DFT results

PET-MAD-S 1.6+D3(BJ) (machine-learned potential) predicts that trigonal Bi5SbTe6 (P3m1) has an elastic tensor component C44 of 22.26 GPa and a Poisson's ratio (Hill) of 0.278.
PBE0@PBE gives cubic SrBa3O4 (Pm-3m) (+0.75% shear strain between [110] and [001]) a computed electronic band gap of 4.4 eV.
DFT (PBE) predicts that tetragonal Mn2YGe2C (P4/mmm) has an average DOS within approximately ±0.2 eV of the Fermi level of 0.629 states/eV per atom, a spin polarization near EF of -21.10 % and a largest on-site spin moment of 0.665 Bohr magnetons.
DFT (PBE) predicts that a nanosheet of PtS2 has a VBM depth below vacuum of 6.5 eV.
DFT (PBEsol) predicts that monoclinic AlGa2In3Sb6 (Cm) (+0.75% biaxial strain in the (001) plane) has an E_strained − E_unstrained of 1.003 meV/atom and a mean in-plane normal stress in the tension-positive convention of 0.706 GPa.
DFT (PBEsol) gives orthorhombic Mg3Se2S (Cmc21) a harmonic mean of the directional hole effective masses of 0.553 m0.
HSEsol predicts that a nanosheet of VAlSe2Te2 has a magnetic moment per atom of 0.2 Bohr magnetons per atom.
DFT (PBEsol) predicts that hexagonal PbVS2 (P63/mmc) (on the lattice of TaPbS2) (remark: doubtful) has an average DOS within approximately ±0.2 eV of the Fermi level of 0.438 states/eV per atom.
DFT (PBE) predicts that Mg2SSe (P3m1) has a computed direct band gap of 2.719 eV.
MACE-MPA-0 (machine-learned potential) predicts that SnGeS4 (Cmmm) has a ΔEf of -0.1 eV atom⁻¹.
GFN1-xTB (tight binding) gives trigonal AlGaInAs3 (P3m1) an incompressibility of 60 GPa.
WC gives half-Heusler FeNbSb a Voigt–Reuss–Hill shear modulus of 83.53 GPa, a VRH Young's modulus of 217.3 GPa, an elastic tensor component C11 of 337.1 GPa, an elastic tensor component C12 of 104.1 GPa and an elastic tensor component C44 of 66.67 GPa.
rVV10 predicts that hexagonal SnCdSe2 (P-6m2) (at 6 GPa) has an average DOS within approximately ±0.2 eV of the Fermi level of 0.486 states/eV per atom.
PET-OMat-S (machine-learned potential) predicts that hcp Ta has a lowest optical phonon frequency at Γ (imaginary shown as negative) of -68.57 cm^-1.
PW91 predicts that a nanosheet of WSeTe has a computed electronic band gap of 1.3 eV.
DFT (PBEsol) gives Ag3CuNi2Sn2 (P-4m2) (-1.6% biaxial strain in the (001) plane) a lattice parameter a of 4.110 Å, a c of 7.241 Å, a density ρ of 10.07 g/cm³, a ⟨dNN⟩ of 2.710 Å, a smallest first-neighbour distance of tin of 2.680 Å and a distance from Sn to its farthest first-shell neighbor of 3.453 Å.
r2SCAN meta-GGA gives a nanosheet of Ga2TeSe (remark: doubtful) a VBM depth below vacuum of 5.4 eV.
r2SCAN meta-GGA predicts that monoclinic ZnMgO2 (C2/m) (on the lattice of MgMnO2) has a harmonic mean of the directional hole effective masses of 1.182 m0.
DFT (PBEsol) predicts that monoclinic TiSiO4 (C2) has a harmonic mean of the directional hole effective masses of 2.023 m0, a Voigt–Reuss–Hill shear modulus of 14.22 GPa, a VRH Young's modulus of 31.05 GPa, a Poisson's ratio (Hill) of 0.092 and a polycrystalline longitudinal elastic wave velocity vl of 3.847 km/s.
DFT (PBE) predicts that Zr2Ag (I4/mmm) has an average DOS within approximately ±0.2 eV of the Fermi level of 0.658 states/eV per atom and an average electron speed at the Fermi level of 4.088 10⁵ m/s.
r2SCAN meta-GGA predicts that hexagonal ZnW6SiTe6 (P-6) (remark: doubtful: it includes the strain energy of another functional's geometry) has a ΔEf of 0.2 eV atom⁻¹.
r2SCAN+D3(BJ)-ATM predicts that cubic C (Fd-3m) (+3% biaxial strain in the (001) plane) has a lowest optical phonon frequency at Γ (imaginary shown as negative) of 1250 cm^-1, a ⟨ε∞⟩ of 5.881, a direction-averaged n(0) of 2.425 and a refractive index difference ne − no of -0.085. When unstrained C (diamond, Fd-3m) is measured, the electronic permittivity is 5.7 (square of refractive index) and the refractive index is 2.42 (average index). When unstrained C (graphite, P63/mmc) is measured, the size of the birefringence is 0.5 (single crystal).
DFT (PBEsol) gives tetragonal WSiGe2 (P-4m2) a density ρ of 6.770 g/cm³, a ⟨dNN⟩ of 2.415 Å, a lattice parameter a of 3.805 Å, a c of 6.050 Å and an average Ge-site bond length (4 nearest neighbors) of 2.431 Å.
PBE+U predicts that Sr2NbVO7 (Cmc21) has a lattice parameter a of 3.903 Å, a lattice constant b of 26.18 Å and a c of 5.922 Å.